Crystal & Symmetry & Case & Functional & Calculated energy band gap [eV] \\
\hline
CdIn2SiO6 & No. 146 & uniaxial strain ε = +1.5% along [0001] & evGW0@r2SCAN & 2.9 \\